Simulation summary

Q: What does r²SCAN+rVV10 with HSE06 band edges give for S-site N (N_S) in GeAsS in Pnna?
A: The number of unpaired electrons in the 0 charge state is 1 and the number of unpaired electrons in the -1 charge state is 0.00.

Q: What does HSE06 give for a (0 0 1)-oriented FeSeS surface in Pmn21 (Se termination above Fe, from the bulk band edges)?
A: The electron affinity (EA) is 4.3 eV.

Q: What does r²SCAN with HSE06 band edges give for the H interstitial (H_i) in SrGeTeO6 in P312?
A: The zero-phonon line (ZPL) for hole capture at q = -1 is 4.00 eV, the E_rel (h⁺ capture at q = -1) is 1.23 eV, the average phonon energy ⟨ħω⟩ for hole trapping at a defect of charge -1 is 55 meV, the lower bound on the Huang–Rhys factor S for hole capture in charge state -1 is 22.2, the classical energy barrier for hole capture by multiphonon emission at charge -1 is 1.56 eV and the PL band maximum ħω_max for radiative capture of a VBM hole in charge state -1 is 2.77 eV.

Q: What does r²SCAN give for a dilute Al dopant in Ti8CN7 in Fm-3m (remark: it replaces Ti; with a chemical potential of -2.24 eV for the replaced atom)?
A: The dissolution energy from the elemental solute is -0.61 eV.

Task: estimate the r²SCAN+rVV10 with HSE06 band edges result for a Te-site vacancy (V_Te) in Rb2YScTe4 (rubidium yttrium scandium telluride) in P2/m (Wyck. 2n, x/a = 0.28, y/b = 0.5, z/c = 0.31) (remark: further charges may be stable).
Answer: number of unpaired electrons in the +2 charge state 0.00 and number of unpaired electrons in the +1 charge state 1

Q: What does r²SCAN+rVV10 give for the (001) surface of VMoO5 in P4/n (ending in O over V and 4 O, from the bulk band edges)?
A: The ionization potential (IP) is 6.9 eV.

Task: estimate the r²SCAN result for the Sn-N pair (Sn_In–N_O) in IGZO in P2/m (ordered alloy) (remark: N_O–Sn_In(+5) may not be converged).
Answer: metastable (5+/4+) thermodynamic transition level above the valence band edge 0.24 eV

Q: What does HSE06 give for Mg on Al's site in GaAlSb2 in R3m?
A: The (0/−) thermodynamic transition level above the valence band edge is 0.03 eV and the (0/−) thermodynamic transition level below the conduction band edge is 1.02 eV.